According to SevenNet-0 (machine-learned potential), a neutral Rb vacancy in vacancy-ordered double perovskite Rb2PtCl6 (space group Fm-3m) (36-atom cell, from the pure elements) has an E_f of 4.2 eV.
At the SevenNet-0 (machine-learned potential) level, the point defect v_Hf^0 (site 1 of 4) in Hf4 N5 Zr1 (space group Cm, no. 8) (30-atom supercell, referenced to the pure elements) shows an E_f of 2.2 eV.
At the optB88-vdW level, a neutral In vacancy in Cu2InAlSe4 (space group I-4) (32-atom cell, from the pure elements) (remark: doubtful: it includes the strain energy of another functional's geometry) shows an E_f of 1.7 eV.
At the PBE+D3 level, the point defect v_Se^0 (site 1 of 3) in Ga3 In1 S1 Se3 (space group P3m1, no. 156) (32-atom supercell, referenced to the pure elements) (remark: doubtful: it includes the strain energy of another functional's geometry) shows an E_f of 3.0 eV.